Computed values

SrIr2Ge2 (#139) by r2SCAN with the RPA's correction → RPA-corrected average energy of a set of vacancies 1.91 eV
Pd4Au3 (#71) by revTPSS → crystallographic density Dx 15.51 g/cm3, electronic DOS g(EF) 0.99 per eV per atom